Computed values

| Crystal | Space group | System | Functional | Density of states within about 0.4 eV of the Fermi level [states/eV per atom] |
|---|---|---|---|---|
| CaAg4Al6 | P-6m2 | Cd substituting for Ag (9-fold site), 1 in 12 | vdW-DF2 | 0.365 |